First-principles data

With r²SCAN, we obtain for 15R-SiC (+1% biaxial strain in the (0001) plane) a relative change in the (0001) interplanar spacing of -0.174 %.
With PBEsol, we obtain for ordered Sn0.25Ge0.75 (P-3m1, #164) (-1.6% biaxial strain in the (0001) plane) a relative change in the (0001) interplanar spacing of 0.809 %.
With r²SCAN, we obtain for SnGe (R-3m) (+1% biaxial strain in the (0001) plane) a relative change in the (0001) interplanar spacing of -0.520 %.
Calculations on InGaS2 (P-6m2) (+2.25% biaxial strain in the (0001) plane) with PBE+D3(BJ) yield a relative change in the (0001) interplanar spacing of -1.436 %.
Calculations on PbNb2O6 (R3) (+1% biaxial strain in the (0001) plane) with PBEsol yield a relative change in the (0001) interplanar spacing of -0.093 %.
With PBE, we obtain for Ti4VCN4 (R3m, #160) (+0.75% biaxial strain in the (0001) plane) a relative change in the (0001) interplanar spacing of -0.491 %.
With PBE, we obtain for InSc3O6 (R3) (-2% biaxial strain in the (0001) plane) a relative change in the (0001) interplanar spacing of 1.894 %.
Calculations on Hf2Nb2CrN5 (R3m, #160) (-3% biaxial strain in the (0001) plane) with PBEsol yield a relative change in the (0001) interplanar spacing of 2.964 %.